First-principles data

Ni₂GeSi in Pmc2₁, orthorhombic, -1.5% uniaxial strain along [010], other dimensions held; PBEsol; electronic DOS in a window of about ±0.2 eV centered on the Fermi energy: 0.262 states/eV per atom; total energy per atom referenced to zero strain: 2.002 meV/atom; uniaxial stress (tension positive): -3.399 GPa
Sn₃GeS₈ in P2/m, monoclinic; LDA (remark: doubtful); average electron effective mass: 0.47 m₀
TiO₂ in P4₂/nmc, tetragonal; PW91; calculated minimum direct band gap: 2.558 eV; vs measured: TiO2 (anatase, I41/amd): smallest direct gap = 3.5 eV
WMo3S8 in Imm2, +1.5% uniaxial strain along [100]; PBE+D3(BJ); directionally averaged hole effective mass (harmonic mean): 0.677 m₀; total energy per atom referenced to zero strain: 2.476 meV/atom; uniaxial stress (tension positive): 3.150 GPa